## Al₄Zr₂C₅ in R-3m, #166
r²SCAN results
lattice parameter along the a axis: 3.342 Å
c: 41.02 Å

## BiTeO₄ in Cc, #9
r²SCAN results
lattice parameter along the a axis: 12.84 Å
b-axis lattice constant: 5.607 Å
c: 10.29 Å

## Li₃ScB₂O₆ in P2₁/c, #14
HSE06 results
lattice parameter along the a axis: 4.758 Å
b-axis lattice constant: 5.940 Å
c: 9.377 Å

## triclinic CuWO4 in P-1, Sc substituting for Cu, 1 in 4
r²SCAN results
remark: not the ground state
lattice parameter along the a axis: 4.735 Å
b-axis lattice constant: 4.920 Å
c: 5.782 Å
mean distance between the dopant and its 4 nearest neighbours: 2.058 Å
relative change in mean atomic volume: 0.602 %

## Mo₃VSe₆Te₂ in Cm, #8, Al replacing Mo (next to 6 Se), 1 in 6
r²SCAN+D3(BJ) results
lattice parameter along the a axis: 6.823 Å
b-axis lattice constant: 26.17 Å
c: 3.421 Å
mean distance between the dopant and its 6 nearest neighbours: 2.555 Å
relative change in mean atomic volume: 2.127 %

## Cu₂O in Cmcm, #63
r²SCAN results
lattice parameter along the a axis: 3.692 Å
b-axis lattice constant: 7.213 Å
c: 5.888 Å
crystal density: 6.061 g/cm³
mean distance to the closest neighbouring atom: 1.856 Å
separation of the closest pair of atoms: 1.854 Å
experimental value: Cu2O (Cu2O type, Pn-3m): density = 6.1 g/cm³ (293 K, X-ray density)

## BaOsRhP₂ in I-4m2, #119
r²SCAN results
lattice parameter along the a axis: 3.993 Å
c: 12.59 Å
crystal density: 8.148 g/cm³
mean distance to the closest neighbouring atom: 2.551 Å
mean interatomic distance between osmium and its 4 nearest neighbouring atoms: 2.333 Å

## Zr2GaN in P63/mmc, Hf substituting for Zr, 1 in 16
r²SCAN results
lattice parameter along the a axis: 3.260 Å
c: 13.96 Å
mean distance between the dopant and its 3 nearest neighbours: 2.220 Å
relative change in mean atomic volume: -0.311 %

## Hf₂ZrTaSi₂ in Fmm2, #42
r²SCAN results
lattice parameter along the a axis: 5.181 Å
b-axis lattice constant: 9.047 Å
c: 9.207 Å

## Y₂IrNi in P4/mmm, #123, Ag replacing Ni, 1 in 8
PBEsol results
lattice parameter along the a axis: 4.788 Å
c: 3.362 Å
mean distance between the dopant and its 8 nearest neighbours: 2.994 Å
relative change in mean atomic volume: 1.146 %

## VIr₆Rh in P4/mmm, #123
r²SCAN results
lattice parameter along the a axis: 3.822 Å
c: 7.640 Å

## SrInB₂O₆ in R-3, #148, Ge replacing B, 1 in 8
r²SCAN results
lattice parameter along the a axis: 5.000 Å
c: 17.29 Å
mean distance between the dopant and its 3 nearest neighbours: 1.781 Å
relative change in mean atomic volume: -0.185 %

## Zn₂SnSi₂O₈ in C2/m, #12
r²SCAN results
lattice parameter along the a axis: 12.65 Å
b-axis lattice constant: 2.998 Å
c: 9.731 Å

## YSc3Cu4 in P4/mmm, Nb substituting for Sc (site 3 of 3), 1 in 12
r²SCAN results
lattice parameter along the a axis: 4.645 Å
c: 6.591 Å
mean distance between the dopant and its 8 nearest neighbours: 2.646 Å
relative change in mean atomic volume: -0.698 %

## rock-salt CaO in Fm-3m, #225, As replacing O, 1 in 16
r²SCAN results
lattice parameter along the a axis: 4.889 Å
mean distance between the dopant and its 6 nearest neighbours: 2.650 Å
relative change in mean atomic volume: 5.993 %

## HfTa₃Si₂ in Fmm2, #42
r²SCAN results
lattice parameter along the a axis: 5.085 Å
b-axis lattice constant: 8.895 Å
c: 8.771 Å
crystal density: 13.02 g/cm³
mean distance to the closest neighbouring atom: 2.622 Å
separation of the closest pair of atoms: 2.542 Å